DFT results

| crystal | space group | functional | electronic DOS in a window of about ±0.2 eV centered on the Fermi energy [states/eV per atom] |
|---|---|---|---|
| Ca1 Sn4 | I4/mmm | WC | 0.564 |